First-principles data

With HSE06@PBE, we obtain for the (110) surface of zinc-blende CdS (F-43m) (10.3 Å film) a conduction band minimum below the vacuum level of 4.2 eV. Measurements on CdS (P63mc) find an electron affinity of 4.5 eV (n-type).
With DFT-r2SCAN, we obtain for a (0001)-oriented ilmenite-type LN surface (slab thickness = 14.2 Å) a conduction band minimum below the vacuum level of 2.6 eV. As measured, LiNbO3 (R3c) has an electron affinity of 1.5 eV.